* orthorhombic Hg₂MgSTe₂ in Imm2, #44, [100] axis strained by +2%, remaining dimensions unchanged: MACE-MPA-0 (machine-learned potential) E_strain 2.719 meV per atom, stress along the uniaxial loading direction (positive for tension) 1.324 GPa
* SnSeTe, atomically thin sheet, +2.4% in-plane biaxial strain: MACE-MPA-0 (machine-learned potential) E_strain 9.354 meV per atom, mean in-plane stress (σxx + σyy)/2 (negative in compression) 1.266 N/m
* trigonal InAl₃N₄ in P3m1, #156, [0001] axis strained by -3.6%, remaining dimensions unchanged: PET-OMat-S (machine-learned potential) E_strain 16.45 meV per atom, stress along the uniaxial loading direction (positive for tension) -12.19 GPa
* tetragonal Rb₂Ca₂AsSb in P4mm, #99, biaxially strained by +1.5% in the (001) plane, cell otherwise fixed: DFT (PBEsol) E_strain 2.210 meV per atom, average in-plane stress (σxx + σyy)/2 (tensile > 0) 0.666 GPa
* monoclinic Cd₂WMoO₈ in P2, #3, [001] axis strained by +2.4%, remaining dimensions unchanged: DFT (PBE) E_strain 4.652 meV per atom, stress along the uniaxial loading direction (positive for tension) 4.668 GPa
* rhombohedral Mg₃Zn₂O₅ in R3̄m, #166, ε_[0001] = -3%, uniaxial: SevenNet-l3i5 (machine-learned potential) E_strain 6.598 meV per atom, stress along the uniaxial loading direction (positive for tension) -7.022 GPa
* Cd2SSe in C2/m, +1.5% biaxial strain in the (100) plane, other dimensions held: WC E_strain 4.693 meV per atom, average in-plane stress (σxx + σyy)/2 (tensile > 0) 2.386 GPa
* paraelectric SbSI in Pnma, #62, ε_[010] = -1.2%, uniaxial: SevenNet-l3i5+D3(BJ) (machine-learned potential) E_strain 0.584 meV per atom, stress along the uniaxial loading direction (positive for tension) -0.541 GPa
* monoclinic ZnCdBi₄O₁₂ in Pm, #6, biaxial ε∥ = +1.6%, (100) plane: PET-OMat-S+D3(BJ) (machine-learned potential) E_strain 3.426 meV per atom, average in-plane stress (σxx + σyy)/2 (tensile > 0) 2.382 GPa
* hexagonal Au₂AlPbO₄ in P6̄m2, #187, biaxial ε∥ = +1%, (0001) plane: PET-OMat-S (machine-learned potential) E_strain 1.184 meV per atom, average in-plane stress (σxx + σyy)/2 (tensile > 0) 1.306 GPa
* orthorhombic BaCa₂Ti₃O₉ in Cmmm, #65, biaxially strained by +1.5% in the (100) plane, cell otherwise fixed: PET-OMat-S (machine-learned potential) E_strain 6.641 meV per atom, average in-plane stress (σxx + σyy)/2 (tensile > 0) 5.598 GPa
* monoclinic TiMo₇ in P2/m, #10, sheared by +3.6% between the [100] and [010] axes: PET-OMAD-S (machine-learned potential) E_strain 6.086 meV per atom, τ_shear 3.570 GPa
* Sn4GeSi3 in Pmm2, -2.4% biaxial strain in the (010) plane: rSCAN E_strain 13.48 meV per atom, average in-plane stress (σxx + σyy)/2 (tensile > 0) -3.270 GPa
* monoclinic ZrSi₂N₄ in Pm, #6, ε_[100] = -1%, uniaxial: DFT (PBE) E_strain 0.486 meV per atom, stress along the uniaxial loading direction (positive for tension) -1.225 GPa
* tetragonal Ti₅C₂N₃ in I4/mmm, #139, [001] axis strained by +3%, remaining dimensions unchanged: GFN1-xTB (tight binding) E_strain 10.87 meV per atom, stress along the uniaxial loading direction (positive for tension) 11.27 GPa
* tetragonal Zn₅S₄Te in I4̄m2, #119, biaxial ε∥ = +1%, (001) plane: DFT (PBEsol) E_strain 0.952 meV per atom, average in-plane stress (σxx + σyy)/2 (tensile > 0) 0.830 GPa
* rhombohedral HfZr₂Ti₂N₅ in R3m, #160, biaxial ε∥ = +1.6%, (0001) plane: PET-OMAD-S (machine-learned potential) E_strain 6.625 meV per atom, average in-plane stress (σxx + σyy)/2 (tensile > 0) 6.116 GPa
* trigonal Sn₂GeTe₃ in P3̄m1, #164, ε_[0001] = +1%, uniaxial: DFT (r2SCAN) (remark: doubtful) E_strain 0.408 meV per atom
* trigonal Ga₃AlIn₂N₆ in P31m, #157, ε_[11̄00] = +1.5%, uniaxial: GFN1-xTB (tight binding) E_strain 1.170 meV per atom, stress along the uniaxial loading direction (positive for tension) 1.750 GPa
* rhombohedral MgLa₂WO₆ in R3̄, #148, biaxially strained by +3.6% in the (112̄0) plane, cell otherwise fixed: DFT (r2SCAN) E_strain 33.73 meV per atom, average in-plane stress (σxx + σyy)/2 (tensile > 0) 11.19 GPa
* CdTe, biaxially strained by +2.4% in the (001) plane, cell otherwise fixed: bond-order (force field) E_strain 9.517 meV per atom, average in-plane stress (σxx + σyy)/2 (tensile > 0) 1.776 GPa
* monoclinic InGa₂N₃ in Cm, #8, biaxial ε∥ = -2%, (100) plane: SevenNet-0 (machine-learned potential) E_strain 8.666 meV per atom, average in-plane stress (σxx + σyy)/2 (tensile > 0) -5.376 GPa
* orthorhombic Ti₈BiO₇ in Cmmm, #65, biaxial ε∥ = +2.4%, (001) plane: MACE-MPA-0 (machine-learned potential) E_strain 7.719 meV per atom, average in-plane stress (σxx + σyy)/2 (tensile > 0) 3.909 GPa
* ZrTi3O8 in P-4m2, +1.2% biaxial strain in the (001) plane: rigid-ion Morse (force field) E_strain 3.702 meV per atom, average in-plane stress (σxx + σyy)/2 (tensile > 0) 4.005 GPa
* tetragonal Ti₅Co₁₁ in P4mm, #99, biaxial ε∥ = +1.6%, (100) plane: MEAM (force field) E_strain 3.775 meV per atom, average in-plane stress (σxx + σyy)/2 (tensile > 0) 3.119 GPa
* trigonal GeSi₃ in P3m1, #156, biaxial ε∥ = -3%, (0001) plane: DFT (PBE) E_strain 26.03 meV per atom, average in-plane stress (σxx + σyy)/2 (tensile > 0) -6.831 GPa
* tetragonal Na₄SSe in P4/mmm, #123, biaxial ε∥ = -2%, (001) plane: r2SCAN+D3(BJ) E_strain 4.082 meV per atom, average in-plane stress (σxx + σyy)/2 (tensile > 0) -1.283 GPa
* monoclinic SiGe in P2₁/m, #11, biaxial ε∥ = +2.4%, (001) plane: DFT (PBE) E_strain 13.32 meV per atom, average in-plane stress (σxx + σyy)/2 (tensile > 0) 3.893 GPa
* monoclinic Nb₄MnC₂S₄ in P2/m, #10, [100] axis strained by +3%, remaining dimensions unchanged: MACE-MPA-0 (machine-learned potential) E_strain 8.553 meV per atom, stress along the uniaxial loading direction (positive for tension) 5.879 GPa
* orthorhombic CdHgBe₃Se₅ in Imm2, #44, [100] axis strained by +2.4%, remaining dimensions unchanged: vdW-DF2 (remark: doubtful: it includes the strain energy of another functional's geometry) E_strain -5.383 meV per atom
* TlInS2-II in R-3m, +6.75% shear strain between [0001] and [11-20]: DFT-LDA E_strain 9.806 meV per atom, τ_shear 2.018 GPa
* orthorhombic Ta₂NbSi₆ in C222, #21, biaxial ε∥ = -1%, (001) plane: SevenNet-l3i5 (machine-learned potential) E_strain 2.845 meV per atom, average in-plane stress (σxx + σyy)/2 (tensile > 0) -3.155 GPa